Calculated properties

TaNb3Co8 (R3m), +1.6% uniaxial strain along [0001] / DFT-PBE / mean transverse strain -0.397 %
trigonal Cs4Au6S5 (P31m), uniaxial [0001] strain of +1% / DFT-PBEsol / mean transverse strain -0.299 %
hexagonal Gd2O3 (P-3m1), -3% uniaxial strain along [11-20] / DFT-PBEsol / mean transverse strain 1.512 %
MgZnO2 (P4mm), -0.75% uniaxial strain along [001] / DFT-PBEsol / mean transverse strain 0.238 %
rhombohedral CdMnSe2 (R-3m), uniaxial [0001] strain of -1.5% / DFT-PBE / mean transverse strain 0.494 %
SnGeSe4 (P-3m1), +1.2% uniaxial strain along [0001] / r2SCAN+D3(BJ) / mean transverse strain -0.089 %
trigonal In4Al2As3Sb3 (P3m1), uniaxial [11-20] strain of +1.6% / DFT-PBEsol / mean transverse strain -0.479 %
rhombohedral Mg2TiGeO6 (R3), uniaxial [0001] strain of -1.6% / DFT-PBEsol / mean transverse strain 0.316 %
GaAlN2 (P3m1), +1% uniaxial strain along [11-20] / DFT-PBEsol / mean transverse strain -0.249 %
trigonal Ba2SrTi3O9 (P3m1), uniaxial [1-100] strain of -2% / DFT-PBE / mean transverse strain 0.651 %
10H-zinc sulphide (P63mc), uniaxial [11-20] strain of -1.5% / DFT-PBEsol / mean transverse strain 0.456 %
trigonal YScGaN3 (P3m1), uniaxial [11-20] strain of -1% / DFT-PBEsol / mean transverse strain 0.360 %
Cd5S3Se2 (R3m), +0.75% uniaxial strain along [0001] / DFT-PBEsol / mean transverse strain -0.237 %
rhombohedral ordered Ta1.5Nb1.5Ge (R32), uniaxial [0001] strain of +1.5% / DFT-PBEsol / mean transverse strain -0.529 %
rhombohedral Ga2O3 (gallium(III) oxide) (R-3), uniaxial [0001] strain of +1.2% / DFT-PBEsol / mean transverse strain -0.195 %
trigonal TaWS2Se2 (P3m1), uniaxial [1-100] strain of -1.2% / PBE+D3(BJ) / mean transverse strain 0.233 %
α-silicon nitride, uniaxial [0001] strain of -2.4% / DFT-PBE / mean transverse strain 0.537 %
trigonal NbMoSe2S2 (P3m1), uniaxial [1-100] strain of -1% / PBE+D3(BJ) / mean transverse strain 0.175 %
hexagonal hafnium diboride, uniaxial [0001] strain of -0.8% / DFT (r2SCAN) / mean transverse strain 0.146 %
Hf2SnSiO8 (I-4m2), -1.2% uniaxial strain along [110] / DFT-PBE / mean transverse strain 0.444 %
trigonal InAl2N3 (P3m1), uniaxial [1-100] strain of -1% / DFT-PBEsol / mean transverse strain 0.271 %
HfTiTa2Nb2C6 (P3m1), +1.2% uniaxial strain along [0001] / DFT-PBEsol / mean transverse strain -0.290 %
LiCuZr4Sb6 (I-42m), -1% uniaxial strain along [110] / DFT-PBEsol / mean transverse strain 0.376 %
Li2CuN (P3m1), +3% uniaxial strain along [11-20] / DFT-PBEsol / mean transverse strain -0.591 %
trigonal Ta2TiCo9 (P-3m1), uniaxial [0001] strain of -1.2% / DFT-PBE / mean transverse strain 0.263 %
trigonal CoNiCu (P3m1), uniaxial [1-100] strain of -2% / DFT-PBE / mean transverse strain 0.648 %
tetragonal ordered Ba0.5Sr0.5O10 (P422), uniaxial [110] strain of -1% / PBE+D3(BJ) / mean transverse strain 0.357 %
Pb2ZrNbO6 (P4/mmm), +3% uniaxial strain along [110] / DFT-PBEsol / mean transverse strain -1.073 %
rhombohedral Ga6AlP7 (R3m), uniaxial [11-20] strain of +1% / DFT-PBE / mean transverse strain -0.221 %
hexagonal Li4CuAsF3 (P6/mmm), uniaxial [0001] strain of +1.5% / DFT-PBEsol (remark: doubtful) / mean transverse strain -0.356 %
8H-silicon carbide, uniaxial [1-100] strain of -1% / DFT-PBE / mean transverse strain 0.146 %
BaNiO3-type barium titanium sulfide, uniaxial [1-100] strain of -1% / DFT-PBE / mean transverse strain 0.245 %